cubic Al₂PdAu in #225 (in the unit cell of Li₂PdAu) was studied in LDA (remark: doubtful), where its mean Fermi speed equals 12.88 10⁵ m/s and its isotropic Poisson ratio (VRH) equals 0.393.

Within PET-OMat-S (machine-learned potential), Pd4Ni2Si3 in Amm2 is found to have a mean atomic volume of 13 Å³ per atom.

orthorhombic BaTeSe in #69 was studied in PBEsol (remark: without LO-TO splitting), where its maximum zone-center phonon frequency (no LO-TO splitting) equals 233 cm⁻¹.

orthorhombic ZrTi₂N₃ in #69 was studied in PBEsol, where its calculated band gap Eg equals 0.0 eV.

tetragonal KBiNb₂O₆ in #123 (at a pressure of 2.5 GPa) was studied in RPBE, where its D(E) averaged from about 0.2 eV below to about 0.2 eV above EF equals 0.421 states/eV per atom.

Within PBE, cubic Rb₄ZrSe₄ in #215 (in the unit cell of Rb₄TiSe₄) is found to have a calculated band gap Eg of 2.8 eV.

tetragonal Sr₂ZrHfO₆ in #123 was studied in PBE, where its enthalpy of formation equals -3.3 eV per atom.

Within PBEsol, monoclinic Li₂IrO₃ in #12 (under uniaxial strain of +1% in the [001] direction) is found to have a mean atomic volume of 13 Å³ per atom.

orthorhombic Ta₂V₃Mo₃ in #25 was studied in PET-OMat-S (machine-learned potential), where its enthalpy of formation equals -0.1 eV per atom.

tetragonal Pb₃ZrSn₂O₉ in #123 was studied in SevenNet-l3i5 (machine-learned potential), where its lowest zone-center optical phonon frequency (negative if imaginary) equals -113.9 cm⁻¹.

Within PET-OMat-S (machine-learned potential), cubic KRbCu₂F₆ in #225 is found to have a vL (polycrystal) of 5.083 km/s, a S-wave velocity of the polycrystalline material of 2.689 km/s and a Debye temperature from elastic wave velocities of 372.6 K.

Li2H2OS in Pm was studied in SevenNet-l3i5+D3(BJ) (machine-learned potential) (remark: without LO-TO splitting), where its maximum zone-center phonon frequency (no LO-TO splitting) equals 3710 cm⁻¹.